Computed values

| compound | symmetry | case | method | result |
|---|---|---|---|---|
| wurtzite AlN | P63mc, #186 | nitrogen–silicon defect pair (N_{i}–Si_{Al}), charge +1, spin 1/2, about Cs symmetry, nucleus: Al with 5 N at 1.85 to 2.20 Å, 2.2 Å from the atom with the most spin, mean of 2 alike | HSE | ²⁷Al quadrupolar coupling constant 12.3 MHz; asymmetry parameter of the electric-field-gradient (EFG) tensor 0.41; spin density integrated over the atom's Voronoi cell 0.018 electrons; integrated s spin density inside the atomic PAW sphere 0.002 electrons; atomic p spin population ρ_p (PAW sphere) 0.002 electrons; N_d↑ − N_d↓ in the atom's PAW sphere 0.008 electrons |
| alpha-Al2O3 | - | vacancy–calcium defect pair (V_{O}–Ca_{Al}), charge 0, spin 1/2, about C1 symmetry, nucleus: Al with 5 O at 1.80 to 1.97 Å, 2.91 Å from the atom with the most spin | r2SCAN on HSE06 geometries | ²⁷Al quadrupolar coupling constant 3.46 MHz; spin density integrated over the atom's Voronoi cell 0.158 electrons |